{"formula": "orthorhombic SiTi", "sg": "Pnma, no. 62", "case": "Zr solute, rich limits set by the pure elements or spontaneous vacancies, ignoring other compounds", "xc": "PBEsol on r2SCAN geometries", "remark": "the same calculation in r2SCAN missed its lab check", "activation energy for Ti-vacancy-mediated diffusion at equilibrium under Ti-rich conditions, referenced to the most stable site [eV]": 6.92, "equilibrium E_a for Ti-vacancy-assisted diffusion from the ground-state site, Si-rich [eV]": 5.21}
{"formula": "tetragonal NTi2", "sg": "P42/mnm, no. 136", "case": "Y solute, rich limits set by the pure elements or spontaneous vacancies, ignoring other compounds", "xc": "PBEsol on r2SCAN geometries", "remark": "the same calculation in r2SCAN missed its lab check", "activation energy for Ti-vacancy-mediated diffusion at equilibrium under Ti-rich conditions, referenced to the most stable site [eV]": 6.15, "equilibrium E_a for Ti-vacancy-assisted diffusion from the ground-state site, N-rich [eV]": 3.94}